Simulation summary

## V3PO7 [R3m], (11-20) surface, 8.0 Å film
DFT-r2SCAN results
surface energy γ: 1.55 J m-2

## Cd4 S1 Se1 Te2 [#82]
Stillinger-Weber (force field) results
cell volume per atom: 29.9 Å^3/atom